Calculated properties

outward diffusion of H at the Rh(100) surface (1.7 H atoms/nm², from its most stable site up to 2.15 Å deep to that on the surface, no tunneling) was studied in BEEF-vdW + harmonic transition-state theory on rescaled rev-vdW-DF2 geometries and vibrations, where its log₁₀[k(200 °C)/s⁻¹] equals 9.4, its log₁₀[k(300 °C)/s⁻¹] equals 10.0 and its log₁₀[k(400 °C)/s⁻¹] equals 10.5.